Computed values

Hg<sub>2</sub>Zn<sub>2</sub>S<sub>3</sub>Se (#156) by r2SCAN → energy of formation -0.56 eV/atom
Cu<sub>2</sub>HgIn<sub>2</sub>Se<sub>3</sub>S<sub>2</sub> (#8) by PBEsol+D3 → energy of formation -0.44 eV/atom
Ba<sub>3</sub>GeO (#74) by HSE06 → energy of formation -1.39 eV/atom
MgSnO3 (Pnma) by PBEsol → energy of formation -2.10 eV/atom
CsAlSi (#187) by rSCAN → energy of formation -0.06 eV/atom
KTlO2 (P63/mmc) by r2SCAN → energy of formation -1.18 eV/atom
Hf<sub>2</sub>NbTe<sub>2</sub> (#139) by vdW-DF2 → energy of formation -0.47 eV/atom
Hf<sub>2</sub>Zr<sub>3</sub>NbN<sub>6</sub> (#187) by PBEsol → energy of formation -1.76 eV/atom